Calculated properties

crystal, space group, system, theory, theoretical band-gap energy [eV]
monoclinic La4SbTe2Se, "P2/m, monoclinic", -, HSE, 0.00
cubic ScTiIrNi intermetallic, "F-43m, cubic", -, PBEsol+DMFT, 0.00
cubic ordered AgTa0.75Nb0.25O3, "Im-3m, cubic", -, HSE, 3.27
ZrInSb2, Amm2, "(010) surface, 4.0 Å film", HSE, 0.00
tetragonal V5Mo4Rh intermetallic, "P4/mmm, tetragonal", "(1 0 1) slab, 11.9 Å film", HSE12s, 0.00
NbRh intermetallic, -, "(001)-oriented slab, about 11 Å thick, with V for the outermost Nb", HISS, 0.00
orthorhombic Ba5ZnIn2 intermetallic, "Pbam, orthorhombic", -, r²SCAN+SOC, 0.00
rhombohedral Lu2CCl2, "R-3m, rhombohedral", "ultrathin sheet, 1 layer", PBEsol+D3(BJ), 0.82
monoclinic ordered CdSiSb0.5As1.5, "C2, monoclinic", -, HSE12, 1.37
hexagonal NbAu2 intermetallic, "P6/mmm, hexagonal", "(10-10) slab, 12.0 Å film", HSE, 0.00
monoclinic HgTeSe2, "C2/m, monoclinic", "ultrathin sheet, 5 layers", MVS, 1.11
cubic TiNb3 intermetallic, "Fm-3m, cubic", "(1 1 0) slab, 4.6 Å film", HSE, 0.00
rhombohedral La4AuAg2Ga intermetallic, "R-3m, rhombohedral", "(10-10) slab, 6.1 Å film", HSE, 0.00
orthorhombic Ir2Ni intermetallic, "Pnma, orthorhombic", "(0 0 1) slab, 7.9 Å film", HISS, 0.00
tetragonal Na2HgSe2 (sodium mercury selenide), "I4/mmm, tetragonal", "(1 1 0) slab, 9.0 Å film", GGA-PBEsol, 1.43
tetragonal CrNi4 intermetallic, "I4/m, tetragonal", "(0 0 1) slab, 3.4 Å film", GGA-PBEsol, 0.00